the study of doping limits (r2SCAN+rVV10, against HSE06's band edges) run on InSnTe [R-3m] finished: p-type doping limit above the valence-band top = -0.56 eV